When Cu(111) + 6.1 Cl/nm² (adsorbed on the bare surface) (0.66 nm² cell) is calculated with r2SCAN+rVV10 (remark: from a provisional projection), the bond-averaged Cl–Cu ICOHP for added Cl with 3-fold Cu coordination in an fcc hollow is -1.23 eV and the average Cl-Cu bond order (ICOBI) for added Cl at an fcc hollow site bonded to 3 Cu is 0.17.